At the DFT (PBE) level, strontium hafnate [P4/mbm, #127] (remark: doubtful: it includes the strain energy of another functional's geometry) shows a ΔE (vs. Cmcm phase) of 7.97 meV/atom.
According to DFT (r2SCAN), cubic CaTiO3 [Pm-3m] (started as Cmmm) has a ΔE (vs. Cmcm phase) of 51.39 meV/atom.
According to GFN1-xTB (tight binding), magnesium dititanate [Cmc2_1, #36] has a ΔE (vs. Cmcm phase) of 8.10 meV/atom.
According to SevenNet-l3i5 (machine-learned potential), rock-salt tin(II) telluride [Fm-3m, #225] (remark: doubtful: it includes the strain energy of another functional's geometry) has a ΔE (vs. Cmcm phase) of -38.47 meV/atom.